Computed values

clean (2 × 1) Si(001) surface, gain peak (mostly the symmetric Ge-H stretch of GeH3 bonded to Ge) in the infrared difference spectrum (after less before, reacting groups only, field normal to the surface, 20 cm-1 line width) of the step GeH4(g) → GeH3* + H* (at neighbouring atoms of two dimers in one row (bare Ge and bare Ge)), computational cell 2.4 nm² in area
functional: r2SCAN+rVV10
remark: the product may have lower forms
harmonic wavenumber: 2129 cm-1